First-principles data

Calculations on a neutral Si vacancy (site 3 of 4) in GeSi4C4Sn (space group Cm) (30-atom cell, from the pure elements) with MACE-MPA-0 (machine-learned potential) yield a formation energy E_f of -0.83 eV. With SevenNet-l3i5 (machine-learned potential), we obtain for a two-dimensional structure of NbOSe (space group P63mc) (1 layer) (remark: doubtful: it includes the strain energy of another functional's geometry) an E_form of -1.26 eV per atom. Calculations on a Cd-for-Ga substitution (Cd_Ga) (site 1 of 2) in ScInGa2O6 (space group R3) (1 in 8) with optB88-vdW (remark: doubtful: it includes the strain energy of another functional's geometry) yield a substitution energy E_sub of 3.54 eV. With DFT-PBE, we obtain for a Sn-for-Al substitution (Sn_Al) (next to 2 As and 2 P) in Ga3Al3P5As (space group P1) (1 in 6) a lattice parameter along the a axis of 3.969 Å, a cell length b of 6.833 Å, a unit cell dimension c of 10.44 Å, an average of the 4 shortest interatomic distances from the doping site of 2.578 Å and a relative variation of the volume per atom of 2.483 %. With DFT-PBEsol, we obtain for the HfWN2(11-20) surface (space group P-6m2) (8.7 Å film) a workfunction of 3.90 eV. With r2SCAN+D3(BJ), we obtain for a Sb-for-Te substitution (Sb_Te) (next to 2 Hf and 1 Ta) in HfTaTe4 (space group P2/m) (1 in 16) a lattice parameter along the a axis of 6.631 Å, a cell length b of 3.816 Å, a unit cell dimension c of 6.760 Å, an average of the 3 shortest interatomic distances from the doping site of 2.829 Å and a relative variation of the volume per atom of -0.436 %. Calculations on a neutral missing Ta atom (v_Ta) in LiNbO3-type lithium tantalate (40-atom cell, from the pure elements) with PET-OMat-S+D3(BJ) (machine-learned potential) yield a formation energy E_f of 18.15 eV. With DFT-PBEsol, we obtain for the TiNbSi4(010) surface (space group Amm2) (3.5 Å film) a workfunction of 4.71 eV. Calculations on a neutral missing Pb atom (v_Pb) in altaite (lead telluride) (32-atom cell) with DFT-PBEsol yield an avg. 1NN radial relaxation around the defect (+ outward, − inward) of 0.006 Å and a largest host-atom relaxation distance of 0.031 Å. Calculations on a neutral missing O atom (v_O) (site 3 of 4) in LuScSi2O7 (space group C2) (33-atom cell) with HSEsol yield a calculated largest eigenvalue gap in the neighborhood of the Fermi level of 5.413 eV and a calculated energy gap between occupied and unoccupied states of 5.413 eV. With DFT-PBE, we obtain for a film with its surfaces parallel to the (110) planes of tungsten (about 11 Å thick, with Ti for the outermost W) an electronic DOS in a window of about ±0.2 eV centered on the Fermi energy of 1.283 states/eV per atom and a highest spin magnetic moment among all atomic sites of 0.000 μB. With rev-vdW-DF2, we obtain for a Nb-for-Mo substitution (Nb_Mo) in TiMoSeTe3 (space group P3m1) (1 in 4) a lattice parameter along the a axis of 3.600 Å, a unit cell dimension c of 13.37 Å, an average of the 6 shortest interatomic distances from the doping site of 2.780 Å and a relative variation of the volume per atom of 0.171 %.